nickel(II) metavanadate (space group P-3) by r²SCAN -> net magnetic moment μ 0.00 Bohr magnetons per atom
Cr3Ni (space group P4/mmm) by r²SCAN -> net magnetic moment μ 1.00 Bohr magnetons per atom